{"compound": "amorphous Al2O3 with 7.2 OH per nm²", "system": "surface Al atom (bonded to 4 O, and to N of the adsorbate; 1.0 Å below the adsorbate-free surface's top heavy atom) beside intact adsorbed Ta(NMe2)5, coverage 0.45 per nm²", "method": "HSE06 ΔSCF on r²SCAN+rVV10 geometries", "remark": "its lab check passed, but had no case like this; one small patch, and a learned potential made the glass; the surface is metastable, as it has a lower form; partly dissociated, with a bond stretched by over 18%; at best metastable, as a reacted form is lower; a bond of the surface opens", "core-level Al 2p3/2 binding-energy shift (relative to the substrate's own line) [eV]": 0.20}